DFT results

| Formula | Symmetry | Method | KInI3–KInBr3 mixing energy (R3 endmembers as reference) [meV/atom] |
|---|---|---|---|
| K2In2I5Br | P1 | HISS+SOC | 4.031 |